Calculated properties

Ba3Bi2F (space group Cmcm, no. 63); HSE06; calculated E_gap: 0.00 eV
KNaZn2P2 (space group P-3m1, no. 164); r2SCAN; m* of holes parallel to the (001) plane: 0.31 m0; hole effective mass along the c axis: 7.5 m0